First-principles data

fcc Ir, at p = 7.5 GPa by r2SCAN → electron-phonon coupling constant λ 0.404, electron MFP at room temperature 9.334 nm [experiment: Ir (Fm-3m) at ambient pressure: electron–phonon coupling constant 0.33 (by McMillan's formula, from Tc and Debye temperature, assuming mu* = 0.13)]
B2 YZn (Pm-3m) by r2SCAN → electron-phonon coupling constant λ 0.568, electron MFP at room temperature 3.078 nm
δ-NTi, at p = 1.5 GPa by r2SCAN → electron-phonon coupling constant λ 0.750, electron MFP at room temperature 3.792 nm
ordered Zr<sub>0.75</sub>Ti<sub>0.25</sub>N (Pm-3m) by PBEsol → electron-phonon coupling constant λ 0.824, electron MFP at room temperature 4.009 nm